{"formula": "an O vacancy near the interface of amorphous Al2O3 on ZnO(11-20)", "case": "0.5 Å into the amorphous Al2O3 from interface 1, total charge +2, reaction: H in the O vacancy + H on a nearby anion → the vacancy + H2", "xc": "HSE06 + transition-state theory with a kT/h prefactor", "remark": "one path at one site in one model; the products have a lower arrangement; not checked against measurements", "decadic logarithm of the ZPVE-corrected rate constant of the reverse reaction in s⁻¹ at 125 °C": 9.9, "decadic logarithm of the ZPVE-corrected rate constant of the reverse reaction in s⁻¹ at 400 °C": 11.4}
{"formula": "Al-terminated NiAl(100) with one Al atom in the surface plane replaced by Si", "xc": "rev-vdW-DF2", "remark": "this method missed its lab check on pure metals; the clean slab may be magnetic", "formation energy of substitutional Si on the Al site (referenced to the elemental solids) [eV]": 0.33}
{"formula": "gas-phase dissociative electron attachment e⁻ + Co(allyl)(CO)2 → Co(CO)2 + allyl⁻", "xc": "ωB97M-V//ωB97X-D3(BJ)", "remark": "not checked against measurements", "0 K thermochemical limit for the reaction [eV]": 1.89}
{"formula": "gas-phase reaction P(NMe2)3 + NH3 → P(NH2)(NMe2)2 + HNMe2", "xc": "r2SCAN-D4//PBE0-D3(BJ)", "remark": "not checked against measurements; the barrier from the reactants' complex may be much higher", "apparent enthalpy barrier of the single step at 298 K, relative to infinitely separated reactants [kJ/mol]": 170.2}
{"formula": "gaseous Sb(SiH3)3", "case": "name: tris(silyl)antimony", "xc": "B2GP-PLYP-D3(BJ)//ωB97X-D3(BJ)", "remark": "not checked against measurements", "first vertical ionization energy [eV]": 8.86, "IE_ad [eV]": 7.80, "adiabatic electron affinity [eV]": 0.17, "anion VDE [eV]": 1.41}
{"formula": "the aqueous cleavage of the Si-O bond of Si(OSi(OH)3)F2-OSi(OH)3 (a cluster model of SiO2) by F⁻", "case": "3 further explicit waters, etchant at 1 mol/L, associative path", "xc": "ωB97M-V/SMD//B3LYP-D4", "remark": "this method missed its lab check; in ωB97M-V/SMD it lies below a neighboring minimum, so is no barrier from that side", "Gibbs free energy of the fourth transition state (H transfer) relative to the separated reactants at 25 °C [kJ/mol]": 21.2, "G(TS5, Si–O cleavage) − G(separated reactants) at 25 °C [kJ/mol]": 17.0}
{"formula": "amorphous SiO2 with 4.1 OH/nm²", "case": "MoCl5 adsorbed on a full inhibitor layer of HCOOH (bound by HCOOH + OH* → CHO2* + H2O; 4.1 per nm²), 1.45 nm² cell", "xc": "r2SCAN+rVV10", "remark": "not checked against measurements; one patch of a glass that a learned potential made; the slab has a lower form", "non-dissociative adsorption energy (negative if bound) [eV]": -0.96}
{"formula": "La,Al-codoped t-HfO2 (P42/nmc) with 3.12% La and 3.12% Al on the cation sublattice and 1.56% of O sites vacant for charge compensation", "case": "stress-free, one quasi-random Hf30LaAlO63 cell", "xc": "r2SCAN+rVV10", "remark": "not checked against measurements; the tetragonal cell is distorted, and is tetragonal only on average", "BH [GPa]": 234, "Hill-averaged shear modulus [GPa]": 90}
{"formula": "gaseous MnS2⁻", "case": "quintet, anion of: manganese disulfide", "xc": "ωB97X-D3(BJ)", "center-to-ligand d_min(Mn–S) [Å]": 2.122, "maximum centre-to-ligand Mn–S distance [Å]": 2.204, "angle between two Mn–S bonds [degrees]": 180}
{"formula": "4H-carborundum", "case": "native silicon interstitial, 4H polytype, charge +3, spin 1/2, about C3v symmetry, nucleus: C with 5 Si at 1.83 to 2.06 Å, 1.83 Å from the atom with the most spin, mean of 3 alike", "xc": "PBEsol on HSE06 geometries", "remark": "this charge is never the stable one", "isotropic ¹³C hyperfine coupling constant [MHz]": 14.6, "dipolar part of the ¹³C hyperfine interaction, (A∥ − A_iso)/2 [MHz]": 3.73, "N↑ − N↓ in the atom's Voronoi cell [electrons]": 0.041}
{"formula": "gas-phase dissociative electron attachment e⁻ + ZrF2(NMe2) → ZrF(NMe2) + F⁻", "xc": "CCSD(T)//ωB97X-D3(BJ)", "remark": "not checked against measurements; a ground state's spin is unsure", "0 K thermochemical limit for the reaction [eV]": 3.74}
{"formula": "reaction Mo(acac)3(g) + 3/4 (CH3)3CNH2(g) → Mo(s) + 3/4 CH3CN(g) + 27/4 C2H4(g) + 3 CO2(g)", "case": "acac: acetylacetonate", "xc": "ωB97M(2) with measured sublimation enthalpies", "remark": "the same calculation in ωB97M-V missed its lab check", "reaction enthalpy ΔH at T = 298 K [eV]": 5.64}
{"formula": "elementary step CH3CO* → CH3C* + O* at the Al/Rh-terminated (110) surface of RhAl", "xc": "rev-vdW-DF2", "remark": "this method missed its lab check", "forward activation barrier from the adsorbed reactant [eV]": 1.13}
{"formula": "the product complex of the gas-phase ligand exchange InF3 + Zn(C2H5)2 → In(C2H5)F2 + Zn(C2H5)F", "case": "singlet", "xc": "ωB97X-D3(BJ)", "S − S(separated reactants) at 298 K and 1 bar [J/(mol K)]": -161.0, "F–Zn bond length (additional bond between the reactants) [Å]": 1.97, "Mayer bond order for the additional inter-reactant F-Zn bond": 0.40, "net Hirshfeld charge on the first reactant moiety [e]": -0.30}
{"formula": "β-Si3N4(0001) with 6.0 Si-H and 6.0 NH per nm²", "case": "surface N atom (bonded to 3 Si; 1.6 Å below the surface's top heavy atom; one of 12 alike)", "xc": "r2SCAN+rVV10", "smallest bond length d(N–Si) [Å]": 1.72, "largest bonded N–Si distance [Å]": 1.73}
{"formula": "the gas-phase dissociation Mo(NtBu)2(NH2)2⁻ → Mo(NtBu)(NH2)2⁻ + NtBu", "xc": "ωB97M-V//ωB97X-D3(BJ)", "remark": "not checked against measurements", "ΔE of dissociation at 0 K [eV]": 4.39}